Simulation summary

gas-phase reaction Co(triaz)2 → Co(triaz) + triaz, triaz: 1,3-diisopropyltriazenido | ωB97M-V//PBE0-D3(BJ) (remark: not checked against measurements; a ground state's spin is unsure) | bond dissociation enthalpy at 298 K 383.5 kJ mol⁻¹ | Gibbs energy change on reaction at 298 K and 1 bar 329 kJ mol⁻¹ | Gibbs energy change on reaction at 500 K and 1 bar 288 kJ mol⁻¹ | Gibbs energy change on reaction at 700 K and 1 bar 247 kJ mol⁻¹
the reaction Al(CH3)* → Al* + CH3* on Rh(211) | r²SCAN+rVV10//rev-vdW-DF2 (remark: this method puts whole depositions too far uphill; the slab's lower magnetic state isn't used) | surface reaction energy ΔE, each adsorbate in its own cell -0.13 eV
LiMgPdSn (F-43m), r2SCAN structure | r²SCAN + Boltzmann transport with a constant mean free path (remark: this method missed its lab check) | ordinary Hall effect (OHE) coefficient at 295 K (weak field, negative for electrons) 2.54 ×10⁻¹⁰ m³/C
non-crystalline InGaZnO₄, H atom (neighbours Zn at 1.73 Å (which has 4 O), Zn at 1.76 Å (4 O), In at 2.35 Å (5 O); nearest O at 2.26 and 2.33 Å) with the most spin in its sphere at interstitial H (charge 0; as H on metal; nearest metals Zn at 1.7 Å, Zn at 1.8 Å, In at 2.4 Å, Zn at 2.5 Å and In at 3.2 Å) | r2SCAN (remark: a learned potential made the glass; this form is never the stable one in HSE06) | ¹H a_iso 728 MHz | A_min(¹H) (hyperfine principal value of smallest magnitude) 726 MHz | principal hyperfine parameter Aii of ¹H (second largest in magnitude) 729 MHz | principal hyperfine parameter Aii of ¹H (largest in magnitude) 729 MHz
O_i at the Σ3 (112)[1-10] STGB in CsCl-type RuAl, 1.15 solute atoms/nm² | r2SCAN (remark: not checked against measurements) | minimum E_seg with respect to an equivalent bulk RuAl site (negative if bound) -0.61 eV
the gas-phase ion-pair formation e⁻ + nOctSH → CH3CH2CH2CH2CH2CH2CH2CHSH⁺ + H⁻ + e⁻, parent molecule: 1-octanethiol | CCSD(T)//ωB97X-D3(BJ) (remark: not checked against measurements) | thermodynamic threshold (T = 0 K) 9.91 eV
Mg adatom on free-standing 1H-WSe₂ monolayer with a WSe_6 vacancy, one W removed with all six nearest Se | rev-vdW-DF2 on r²SCAN+rVV10 geometries (remark: the same calculation in r2SCAN+rVV10 missed its lab check; the empty opening is metastable) | binding strength at the deepest site, measured from the isolated atom (positive if bound) 3.66 eV | energy change from an adatom on the pristine sheet to the most stable site -3.41 eV
gas-phase dissociation AlH(NEtMe2) → AlH + NEtMe2 | CCSD(T)//ωB97X-D3(BJ) (remark: not checked against measurements) | bond dissociation energy at 0 K 0.76 eV
the reaction CCHCHC* → CHCHC* + C* on Si/Ti-terminated C54-TiSi2(131) (axes a < b < c) | harmonic transition-state theory on r²SCAN+rVV10//rev-vdW-DF2 (remark: the same calculation in rev-vdW-DF2 missed its lab check on barriers; the saddle has no imaginary mode on a rigid slab; the barrier may be too low, as DFT didn't follow the whole path) | lg(k_fwd/s⁻¹) at 200 °C -4.0 | lg(k_fwd/s⁻¹) at 300 °C -1.0 | lg(k_fwd/s⁻¹) at 400 °C 1.1
aqueous cleavage of the B-O bond of B(OH)2-OPO(OH)2 (a cluster model of borophosphosilicate glass) by OH⁻, associative pathway, 3 additional explicit waters, etchant concentration 1 mol/L | ωB97M-V/SMD//B3LYP-D4 (remark: this method missed its lab check) | E_elec(PC) rel. to isolated reactants -176.2 kJ mol⁻¹
hydroxylated monoclinic ZrO2(-111), with 4.5 bridging OH per nm², after adsorbing 4.5 HF per nm², 1.33 nm² cell | r²SCAN+rVV10 (remark: a rebuilt layer, which a real surface needn't reach; from a provisional projection) | mean ICOHP of the intact Zr–O back bonds before modification, for surface Zr bonded to 1 F of the added atoms -3.93 eV | mean ICOHP of remaining zirconium–oxygen back bonds after the modification at surface Zr attached to 1 added F -3.93 eV
H-passivated InP(001) with a 2×2 reconstruction, reaction Zn(C2H5)2(g) + H* → ZnC2H5* + C2H6(g) (exchange with a surface group; the molecule's C atom bonds to the surface group's H atom, and the rest of the molecule stays on the surface) at a surface P atom, each dimer carrying one hydrogen atom, supercell area 1.39 nm² | rev-vdW-DF2//r²SCAN+rVV10 (remark: not checked against measurements) | ΔE‡ (from the adsorbed state) 0.94 eV | ΔETS with reactants at infinite separation as reference 0.33 eV | reverse barrier height with respect to the products in their adsorbed state 1.81 eV | energetic span δE, max(Ej − Ei) with state j after state i, desorption included 0.94 eV